Simulation summary

Formula & Symmetry & Functional & Remark & ΔE relative to the Amm2 ordered structure (40% unlike pairs) [meV atom⁻¹] \\
\hline
Hf₂Zr₂RuRh₃ intermetallic & #1 & HSE06 & doubtful: it includes the strain energy of another functional's geometry & 34.35 \\